Simulation summary

[RPBE] Si-doped Σ9 (221)[1-10] symmetric tilt grain boundary in bcc Mo, solute coverage of one atom per 0.89 nm² (remark: the same calculation in r2SCAN missed its lab check): ΔE_seg for the most stable segregation site, bulk Mo substitutional reference (negative = attractive) = -1.29 eV
[r²SCAN] interfacial Cu in the Mo(110)/Ti-TiN(111) coincidence interface (Ti-terminated TiN), substituting on the most open Mo site, one solute atom per 0.98 nm², matched at 14:13 surface cells, rotated by 0.8°, TiN strained by 0.2% and -2.7% (remark: not checked against measurements; an idealized interface, with no sites tried inside the TiN): E_seg vs. substitutional solute in bulk Mo (E_seg < 0: segregation favored) = -0.18 eV
[r²SCAN] ruthenium at the coincidence-lattice interface of molybdenum (110) with the oxygen-terminated (0001) face of α-quartz SiO2, solute replacing Mo, d = 0.8 Å from the interface plane, solute density 1/1.19 nm⁻², coincidence cell 17:6, twist 4.7°, ε(SiO2) = -0.9%, -4.3% (remark: not checked against measurements; an idealized interface, with no sites tried inside the SiO2; the partner has distorted): E_seg vs. substitutional solute in bulk Mo (E_seg < 0: segregation favored) = -0.40 eV
[r²SCAN] Nb at the coincidence boundary between Mo (110) and 3C-SiC (111) terminated by Si, substituting on the most open Mo site, one solute atom per 0.84 nm², matched at 6:5 surface cells, rotated by 19.5°, SiC strained by 2.3% and 0.2% (remark: not checked against measurements; an idealized interface, with no sites tried inside the SiC): E_seg vs. substitutional solute in bulk Mo (E_seg < 0: segregation favored) = -0.23 eV
[r²SCAN] W at the Mo(110)/TaN(0001) coincidence interface with Ta-terminated WC-type TaN, 1 solute per 1.05 nm², 15:14 surface unit cell match, twist angle 0.4°, TaN strain 1.4% and -0.7% (remark: not checked against measurements; an idealized interface, with no sites tried inside the TaN): ΔE_seg for the most stable segregation site, bulk Mo substitutional reference (negative = attractive) = -0.01 eV